Computed values

As<sub>2</sub>SnTeSe<sub>4</sub> (space group P1), with the lattice vectors of Sb<sub>2</sub>SnTeSe<sub>4</sub> by Hartree-Fock → computed minimum direct band gap 7.311 eV